First-principles data

At the HSE06 level, Nb6CN5 in P-6m2 shows a calculated E_g of 0.0 eV.